| Compound | Space group | Method | Average Bader volume per Ta atom [Å^3] | Average Bader volume per W atom [Å^3] | Average Bader volume per Mn atom [Å^3] |
|---|---|---|---|---|---|
| Ta2WMn | Pmma | r²SCAN | 14.7 | 18.6 | 14.2 |